{"formula": "gaseous W(C2Me2)(CO)5", "case": "name: (2-butyne)pentacarbonyltungsten", "xc": "ωB97M-V without VV10//ωB97X-D3(BJ)", "remark": "not checked against measurements", "mean static electronic polarizability [Å³]": 26.3}
{"formula": "gaseous Ni(Me-amd)2", "case": "name: bis(N,N'-dimethylacetamidinato)nickel", "xc": "ωB97M-V without VV10//ωB97X-D3(BJ)", "remark": "not checked against measurements", "mean static electronic polarizability [Å³]": 23.8}
{"formula": "gaseous ZrCl3(hmds)", "case": "name: (bis(trimethylsilyl)amido)trichlorozirconium", "xc": "ωB97M-V without VV10//ωB97X-D3(BJ)", "remark": "not checked against measurements", "mean static electronic polarizability [Å³]": 30.9}
{"formula": "gaseous LaCl2(OtBu)", "case": "name: (tert-butoxo)dichlorolanthanum", "xc": "ωB97M-V without VV10//ωB97X-D3(BJ)", "remark": "not checked against measurements", "mean static electronic polarizability [Å³]": 19.0}
{"formula": "gaseous YCl3(PMe3)", "case": "name: trichloro(trimethylphosphine)yttrium", "xc": "ωB97M-V without VV10//ωB97X-D3(BJ)", "remark": "not checked against measurements", "mean static electronic polarizability [Å³]": 21.3}
{"formula": "gaseous Y(OEt)3", "case": "name: triethoxoyttrium", "xc": "ωB97M-V without VV10//ωB97X-D3(BJ)", "remark": "not checked against measurements", "mean static electronic polarizability [Å³]": 19.3}